Calculated properties

* thermal ALD of Pt on Pt(111) using Pt(CH2CHCH2)2 and HCOOH, doses: 10 Pa for 2 s then 100 Pa for 10 s, with 5 s purges: a mean-field microkinetic model on RPBE//rev-vdW-DF2 (worse than guessing on published processes) (remark: this model missed its lab check; the precursor already loosens a ligand as it lands; the model has no sink for the precursor's carbon, so any that stays limits growth; unlimited, CVD-like growth from an endless supply of gas, with solid C favoured) net growth per cycle (GPC) of Pt at 200 °C 0.28 atoms/nm², net growth per cycle (GPC) of Pt at 300 °C 5.4 atoms/nm², net growth per cycle (GPC) of Pt at 400 °C 5.3 atoms/nm²